DFT results

AlSc8 (I4/mmm) | r2SCAN meta-GGA | normalized volume derivative of the magnetic moment, (V/M)(dM/dV): 0.97 | K: 59.3 GPa
IrCoCrMo (Pmmm) | r2SCAN meta-GGA | normalized volume derivative of the magnetic moment, (V/M)(dM/dV): 3.23 | K: 206 GPa
Pt4Rh4Ni (I4/mmm) | r2SCAN meta-GGA | normalized volume derivative of the magnetic moment, (V/M)(dM/dV): 3.21 | K: 251 GPa
Cr2MnSe6 (C2/m) | r2SCAN+rVV10 | normalized volume derivative of the magnetic moment, (V/M)(dM/dV): 0.43 | K: 42.0 GPa
RhNiY6 (Pmc21) | r2SCAN meta-GGA | normalized volume derivative of the magnetic moment, (V/M)(dM/dV): 0.81 | K: 54.1 GPa
CrInO2 (R-3m) | r2SCAN+U | normalized volume derivative of the magnetic moment, (V/M)(dM/dV): 0.22 | K: 154 GPa
FeNb3Zr2 (R-3m) | r2SCAN meta-GGA | normalized volume derivative of the magnetic moment, (V/M)(dM/dV): 2.15 | K: 141 GPa
Y2PtGeSi (C2/m) | r2SCAN meta-GGA | normalized volume derivative of the magnetic moment, (V/M)(dM/dV): -4.02 | K: 101 GPa
PdNi4Ta (F-43m) | r2SCAN meta-GGA | normalized volume derivative of the magnetic moment, (V/M)(dM/dV): 5.73 | K: 241 GPa
ZnNbTi4 (C2/m) | r2SCAN meta-GGA | normalized volume derivative of the magnetic moment, (V/M)(dM/dV): 5.46 | K: 120 GPa
Cu2NiSc8 (C2/m) | r2SCAN meta-GGA | normalized volume derivative of the magnetic moment, (V/M)(dM/dV): 1.25 | K: 73.6 GPa
TiTa2Nb5 (I4/mmm) | r2SCAN meta-GGA | normalized volume derivative of the magnetic moment, (V/M)(dM/dV): 10.6 | K: 166 GPa